1. TiPdAuIn (F-43m): AM05 electronic density of states near the Fermi level (within about 0.2 eV) 0.594 states/eV per atom, average v_F 4.084 10⁵ m/s
2. CsZnCdBO3Cl2 (R3): DFT (PBEsol) isotropic aggregate V_P 3.645 km s⁻¹, aggregate shear-wave velocity V_S 1.785 km s⁻¹, Debye temperature (elastic) 205.5 K